r²SCAN predicts that CoAlSi in I4/mmm has a density of 4.62 g/cm³, an energy above competing phases of 114 meV/atom, a cohesive energy of 4.65 eV/atom and a states at Fermi level of 0.42 per eV per atom.